Calculated properties

Formula; System; Theory; Remark; Result
interstitial H in amorphous In-Ga oxide (In:Ga = 3:1); charge +1, as a hydroxyl whose O is bonded to In at 2.13 Å, Ga at 2.20 Å, In at 2.25 Å, with the next O 2.32 Å from H; DFT-r2SCAN; "a learned potential made the glass; this method's wavenumbers just missed their lab check"; "harmonic O-H stretch wavenumber 3632 cm-1; O-H bond length 0.972 Å; Bader charge of H 0.62 e"
gas-phase reaction Ga(nPr)3 → GaH(nPr)2 + propene; -; r2SCAN-D4//PBE0-D3(BJ); not checked against measurements; reaction enthalpy at 298 K 105.4 kJ/mol
m-ZrO2 (110) slab in vacuum (P21/c, 8 cation layers); with 3 adsorbed H2O per face in a 39 Å² surface unit cell; r2SCAN+rVV10; "not checked against measurements; sensitive to the arrangement of H; the k-mesh can miss a band edge"; "ionisation energy (mean of both faces) 6.25 eV; electron affinity (mean of both faces) 1.94 eV; calculated band gap (counting any surface states) 4.32 eV"
interstitial Cu in amorphous MgAl2O4; q = 0 e, averaged over the simulation cells; DFT-r2SCAN; a learned potential made the glass; "Bader charge of Cu (at the start of migration) 0.06 e; net spin moment (at the start of migration) 1 μB; distance from Cu to its nearest atom (at the start of migration) 2.02 Å; strain energy of the glass (at the start of migration) 0.93 eV"